formula  symmetry  system  functional  result
CoAg2Sn4  C2/m, No. 12  at the lattice parameters of PdAg2Sn4  GGA-PBEsol  density of states within about 0.2 eV of the Fermi energy 0.401 states/eV per atom; shear modulus (VRH average) 32.05 GPa; VRH Young's modulus 81.83 GPa; Poisson's ratio (Hill) 0.277; longitudinal wave velocity of the polycrystalline aggregate 3.566 km/s; aggregate shear-wave velocity VS 1.981 km/s
Y2IrPd3  R-3m, No. 166  at 4 GPa  r²SCAN+SOC  density of states within about 0.2 eV of the Fermi energy 0.738 states/eV per atom